| crystal | space group | case | functional | remark | substitutional energy [eV] |
|---|---|---|---|---|---|
| Sr2YAg2 | P4/mbm, #127 | In-on-Ag substitution (InAg), 1 in 12 | PET-OMAD-S (machine-learned potential) | - | -0.31 |
| Sr2Au3Al4Sb | P-4m2, #115 | In-on-Au substitution (InAu) (4-fold site), 1 in 12 | DFT-LDA | doubtful: it includes the strain energy of another functional's geometry | 0.55 |
| PtTe | P63/mmc, #194 | Mn-on-Pt substitution (MnPt), 1 in 16 | DFT (PBEsol) | - | 0.31 |
| Rh4ZnGe2 | P4/mmm, #123 | Cd-on-Zn substitution (CdZn), 1 in 4 | SevenNet-l3i5 (machine-learned potential) | - | 1.38 |
| SrCa2ZnN | Pmmm, #47 | Ba-on-Sr substitution (BaSr), 1 in 6 | r2SCAN meta-GGA | - | 0.38 |
| strontium metasilicate | Pm-3m, #221 | Ca-on-Sr substitution (CaSr), 1 in 8 | r2SCAN meta-GGA | - | -0.37 |
| YAuAl | Pnma | Cd substituting for Au, 1 in 8 | PET-OMat-S (machine-learned potential) | - | 1.45 |
| Hf6In2S | Fm-3m, #225 | Zn-on-In substitution (ZnIn), 1 in 8 | AM05 | doubtful: it includes the strain energy of another functional's geometry | 0.99 |
| YRuSn3 | I4mm, #107 | Sc-on-Y substitution (ScY), 1 in 5 | TM | doubtful: it includes the strain energy of another functional's geometry | 1.24 |
| Ga4Al2PAs5 | R3, #146 | Sb-on-P substitution (SbP), 1 in 4 | MACE-MPA-0+D3(BJ) (machine-learned potential) | - | 0.82 |
| NaInSe2 | R-3m, #166 | Si-on-In substitution (SiIn), 1 in 7 | r2SCAN meta-GGA | - | 2.09 |
| InGa5S6 | P3m1 | Pb substituting for In, 1 in 4 | DFT-LDA | doubtful: it includes the strain energy of another functional's geometry | 1.78 |